hexagonal Mg$_{2}$IrAl$_{3}$ (P6$_{3}$/mmc) / GGA-PBEsol / formation energy: -0.42 eV/atom